Within MACE-MPA-0 (machine-learned potential), a (001)-oriented surface of MgO (magnesium oxide) (6.3 Å slab) is found to have a surface energy of 0.79 J/m2. In experiments on it, the surface energy is 1.2 J/m² ((001) face, extrapolated to 0 K).